With PBEsol on r2SCAN geometries, we obtain for Si migration by the vacancy mechanism in HfC (space group Fm-3m) (on C's site, paired with a vacancy of C) (remark: the same calculation in r2SCAN missed its lab check) an Ea for diffusion at constant cv of 2.88 eV. With PBEsol on r2SCAN geometries, we obtain for Sc migration by the vacancy mechanism in MoP (space group P-6m2) (on Mo's site, paired with a vacancy of Mo) (remark: the same calculation in r2SCAN missed its lab check; a structure wasn't relaxed in its final electronic state) an Ea for diffusion at constant cv of 4.05 eV. With RPBE on r2SCAN geometries, we obtain for hafnium diffusing by the vacancy mechanism in ruthenium monosilicide (space group Pm-3m) (on Ru's site, paired with a vacancy of Ru) (remark: the same calculation in r2SCAN missed its lab check; may not be converged with the cell's size; an upper bound) an Ea for diffusion at constant cv of 2.83 eV. With RPBE on r2SCAN geometries, we obtain for beryllium diffusing by the vacancy mechanism in titanium mononitride (space group Fm-3m) (on N's site, paired with a vacancy of N) (remark: the same calculation in r2SCAN missed its lab check) an Ea for diffusion at constant cv of 1.98 eV. Calculations on aluminum diffusing by the vacancy mechanism in nickel disilicide (space group Fm-3m) (on Si's site, paired with a vacancy of Si) with r²SCAN (remark: this method missed its lab check; an upper bound) yield an Ea for diffusion at constant cv of 1.48 eV. Calculations on bismuth diffusing by the vacancy mechanism in tungsten carbide (space group P-6m2) (on C's site, paired with a vacancy of C) with PBEsol on r2SCAN geometries (remark: the same calculation in r2SCAN missed its lab check) yield an Ea for diffusion at constant cv of 3.80 eV. Calculations on tungsten diffusing by the vacancy mechanism in palladium silicide (space group P-62m) (on Pd's site, paired with a vacancy of Pd) with optB86b-vdW on r2SCAN geometries (remark: the same calculation in r2SCAN missed its lab check) yield an Ea for diffusion at constant cv of 1.32 eV. With optB86b-vdW on r2SCAN geometries, we obtain for migration of the Os_Ti–Va_Ti pair in Ti2CN (space group I41/amd) (an ordered alloy) (remark: the same calculation in r2SCAN missed its lab check) an Ea for diffusion at constant cv of 3.84 eV. Calculations on rhodium diffusing by the vacancy mechanism in nickel monosilicide (space group Pnma) (on Ni's site, paired with a vacancy of Ni, axes b < a < c) with RPBE on r2SCAN geometries (remark: the same calculation in r2SCAN missed its lab check) yield an Ea for diffusion at constant cv of 2.30 eV. Calculations on potassium diffusing by the vacancy mechanism in nickel monoaluminide (space group Pm-3m) (on Ni's site, paired with a vacancy of Ni) with RPBE on r2SCAN geometries (remark: the same calculation in r2SCAN missed its lab check; may not be converged with the cell's size; an upper bound) yield an Ea for diffusion at constant cv of 2.20 eV. With r²SCAN, we obtain for Mo migration by the vacancy mechanism in NbSi2 (space group P6222) (on Nb's site, paired with a vacancy of Nb) (remark: this method missed its lab check; an upper bound) an Ea for diffusion at constant cv of 4.98 eV. With optB86b-vdW on r2SCAN geometries, we obtain for chromium diffusing by the vacancy mechanism in molybdenum mononitride (space group Pnma) (on Mo's site, paired with a vacancy of Mo, axes b < c < a) (remark: the same calculation in r2SCAN missed its lab check; the perfect host can distort, which makes this less sure) an Ea for diffusion at constant cv of 2.46 eV.